amorphous Si0.7Be0.3O1.7 on monolayer MoS2 was studied in r²SCAN with hybrid band edges (remark: a learned potential made the glass; this method failed its lab check), where its electron barrier equals 3.12 eV and its hole barrier equals 3.838 eV.

O_N substitutional defect at the TiN(111)/GaN(10-10) heterointerface (areal density 3.03 × 10¹⁴ cm⁻²) was studied in r2SCAN meta-GGA (remark: a lone dopant may differ; an idealized interface; this method failed its lab check on Si and Ge), where its shift of the electron barrier (doped less clean) equals -0.07 eV.

a crystalline MoPd/HfSiO<sub>4</sub> gate stack was studied in r2SCAN meta-GGA (remark: a learned potential made the glass; this method failed its lab check), where its effective work function equals 4.586 eV.

Pmc21 AlGaN2(100) [wurtzite (11-20)] on Cmc21 Zn2PN3(100) was studied in r²SCAN+rVV10 with HSE06 band edges, where its valence offset (film less substrate) equals 0.21 eV and its conduction offset (film less substrate) equals 0.39 eV.

Within dielectric-dependent PBE0, the Mg<sub>0.9</sub>Hf<sub>0.1</sub>O<sub>0.94</sub>N<sub>0.1</sub>/GaN interface (remark: a learned potential made the glass) is found to have a calculated insulator gap of 4.837 eV.

the Co(0001) [P6<sub>3</sub>/mmc]/Mg<sub>2</sub>Sn(111) [Fm-3m] interface was studied in r²SCAN+rVV10, where its shortest distance across equals 2.60 Å and its interface dipole equals 2.28 eV.

Cu<sub>3</sub>NbSe<sub>4</sub>(110) [P-43m] on a Ga<sub>2</sub>AsP(100) [P-4m2] [zincblende (110)] substrate was studied in r²SCAN+rVV10 with HSE06 band edges, where its valence offset (film less substrate) equals -0.27 eV and its conduction offset (film less substrate) equals 0.12 eV.

the B<sub>0.7</sub>Mg<sub>0.3</sub>O<sub>1.35</sub>/GaN interface was studied in r²SCAN with hybrid band edges (remark: a learned potential made the glass), where its hole barrier equals 1.69 eV.

Within r²SCAN with hybrid band edges, the MgSiO<sub>3</sub>/Ge<sub>7</sub>Sn interface (remark: a learned potential made the glass; this method failed its lab check) is found to have an electron barrier of 3.908 eV and a hole barrier of 3.934 eV.

Within r2SCAN meta-GGA, diamond(100) contacted by Sc<sub>3</sub>Si<sub>5</sub> is found to have an interface energy of 3.40 J/m².

Within r2SCAN meta-GGA, Zr in place of Ga at the interface of Pt(110) on β-Ga2O3(100) (1.89×10¹⁴ per cm²) (remark: the reference site may not be converged; a lone dopant may differ; an idealized interface; this method failed its lab check on Si and Ge) is found to have a segregation energy (from the interior of β-Ga2O3) of -1.64 eV.

Within HSE06 with spin–orbit coupling, the Ga<sub>0.1875</sub>Al<sub>0.8125</sub>As/Ge<sub>0.90625</sub>Si<sub>0.09375</sub> heterojunction on a (110) Ge substrate is found to have a hole barrier from the first layer into the second of -1.086 eV, a calculated first layer's gap of 1.959 eV and a calculated second layer's gap of 0.749 eV.